Calculated properties

r²SCAN predicts that HfSiGe2O8 [C2/m] has an electron effective mass of 0.37 electron masses.

r²SCAN gives In$_5$RuSc [P4/mmm] a density of 7.821 g/cm³, a mean distance to the nearest neighbour of 2.849 Å, a lattice constant a of 4.561 Å, a lattice constant c of 7.349 Å and a mean distance from the In site to its first shell of neighbours of 3.107 Å.

r²SCAN gives TiMoN2 [P63/mmc] (+1.5% shear strain between [1-100] and [0001]) a mean distance to the nearest neighbour of 2.144 Å, a shortest distance from N to its first shell of neighbours of 2.139 Å and a longest distance from N to its first shell of neighbours of 2.184 Å.

r²SCAN gives NiCo$_4$ [Immm] (-0.8% (100) biaxial strain) a longest distance from Co to its first shell of neighbours of 2.487 Å.